r²SCAN+rVV10 shifted to the HSE06 gap predicts that C17H16O5 (space group No. 2) has a calculated energy difference ΔE (absorption onset minus band gap) of 0.24 eV, a direct absorption edge (α = 10 μm⁻¹) of 2.88 eV, an absorption coefficient at 589 nm from direct transitions of 0.00 per μm and a limiting efficiency of a 0.5-micrometre-thick solar cell based on the direct absorption spectrum of 7.1 %.
r²SCAN predicts that La2MgZn6 (space group No. 164) has an ε2^inter(0.5 eV) of 92, an ε2^inter(0.75 eV) of 53, an ε2^inter(1 eV) of 41, an ε2^inter(1.25 eV) of 34, an ε2^inter(1.5 eV) of 29 and an ε2^inter(2 eV) of 18.
r²SCAN+rVV10 predicts that Au4AtCl3 (space group No. 35) has an EFG Vzz (At) of -140 ×10²¹ V/m² and an astatine electric field gradient (EFG) asymmetry parameter of 0.92.
r²SCAN predicts that ScRuGa5 (space group No. 123) has an EFG Vzz (Sc) of -1.53 ×10²¹ V/m², a scandium electric field gradient (EFG) asymmetry parameter of 0.00, a modulus of the scandium nuclear quadrupole coupling e²Qq/h of 8.15 MHz, a highest zero-field quadrupole resonance frequency of the Sc nuclei of 1.75 MHz, an EFG Vzz (Ru) of 0.96 ×10²¹ V/m² and a ruthenium electric field gradient (EFG) asymmetry parameter of 0.00.
r²SCAN predicts that Ti3C2 (space group C2/m) has a 3d-projected local density of states at the Fermi level per eV per titanium atom of 0.63 and a 2p-projected local density of states at the Fermi level per eV per carbon atom of 0.057.
r²SCAN predicts that Ca2Cu2Ga (space group No. 15) has a volume-normalised absorption cross-section of a small spherical particle in water over 400–700 nm of 32 μm²/μm³ and a volume-normalised absorption cross-section of a small spherical particle in water over 700–1350 nm of 4.8 μm²/μm³.
r²SCAN gives V3Mn2Fe (space group No. 123) a volume-normalised absorption cross-section of a small spherical particle in water over 400–700 nm of 10 μm²/μm³ and a volume-normalised absorption cross-section of a small spherical particle in water over 700–1350 nm of 6.2 μm²/μm³.
r²SCAN+U predicts that MnRhTeO6 (space group No. 163) has a net magnetic moment μ of 0.4 μ_B/atom.
r²SCAN predicts that AgIn2Sn (space group No. 123) has an ε2^inter(0.5 eV) of 154, an ε2^inter(0.75 eV) of 79, an ε2^inter(1 eV) of 62, an ε2^inter(1.25 eV) of 50, an ε2^inter(1.5 eV) of 43 and an ε2^inter(2 eV) of 15.
r²SCAN gives RaTa2O6 (space group No. 55) a hole effective mass along the c axis of 1.0 m0, an effective hole mass parallel to b of 4.3 m0 and a mh* (∥ a) of 7.8 m0.
r²SCAN predicts that BaAcPuO6 (space group P-31c) has an average electron effective mass of 13.00 m0.
r²SCAN+U predicts that Zn2NiSeO6 (space group No. 15) has a modulus of the nickel nuclear quadrupole coupling e²Qq/h of 11.0 MHz, a highest zero-field quadrupole resonance frequency of the Ni nuclei of 5.51 MHz, an EFG Vzz (Se) of -4.38 ×10²¹ V/m² and a selenium electric field gradient (EFG) asymmetry parameter of 0.12.
r²SCAN+rVV10 gives BaPdAs (space group P-6m2) a Bader volume averaged over Ba sites of 26.5 Å3, a Bader volume averaged over Pd sites of 24.2 Å3 and a Bader volume averaged over As sites of 26.7 Å3.
r²SCAN gives AgCu2TeSe (space group No. 11) (remark: metallic, and in good metals electrons carry most of the heat) a Pugh's ductility index (B/G) of 4.36, a longitudinal speed of sound of 2.77 km s⁻¹, a transverse elastic wave velocity vt of 1.16 km s⁻¹, a mean acoustic wave velocity of 1.31 km s⁻¹, a Debye temperature of 142 K and a minimum lattice thermal conductivity κ_min of 0.37 W/(m K).
r²SCAN gives ScTa2Ru2 (space group No. 63) a plasma frequency of 3.42 eV, a root mean square (RMS) electron velocity on the Fermi surface of 4.61 ×10⁵ m/s, a product of resistivity and mean free path of 21.4 ×10⁻¹⁶ Ω m², a plasma frequency along the direction where it is lowest of 2.54 eV, a plasma frequency along the direction where it is highest of 4.10 eV and a resistivity × MFP along the best axis of 15.9 ×10⁻¹⁶ Ω m².
r²SCAN gives YPd12In3 (space group No. 123) a mean atomic volume of 16 Å3/atom.
r²SCAN+U predicts that Li3V2(PO4)3 (space group P21/c) has a Bader volume averaged over Li sites of 3.3 Å3, a Bader volume averaged over V sites of 8.0 Å3, a Bader volume averaged over P sites of 2.8 Å3 and a Bader volume averaged over O sites of 15.7 Å3.
r²SCAN gives TaPd12Au3 (space group P4/mmm) an EFG Vzz (Ta) of -3.17 ×10²¹ V/m², a tantalum electric field gradient (EFG) asymmetry parameter of 0.00, a modulus of the tantalum nuclear quadrupole coupling e²Qq/h of 243 MHz and a highest zero-field quadrupole resonance frequency of the Ta nuclei of 52.1 MHz.
HSE gives Tl3PuSb2Se6 (space group No. 12) a calculated direct band gap of 1.30 eV.
r²SCAN+rVV10 predicts that La6GeSe5 (space group C2/m) has a mean atomic volume of 29 Å3/atom.
r²SCAN+U gives NiP4O11 (space group No. 2) a θCW of 1.7 K.
r²SCAN+U predicts that PbCoTc2O8 (space group No. 12) has a calculated Eg of 0.0 eV.
r²SCAN gives BaAgCu2F8 (space group No. 82) a magnetization of 0.072 T and a spin polarization ratio at the Fermi level of 100 %.
r²SCAN+rVV10 gives LiAlBr4 (space group I-4) an average Bader charge of Li of 0.90 e, an average Bader charge of Al of 2.36 e and an average Bader charge of Br of -0.81 e.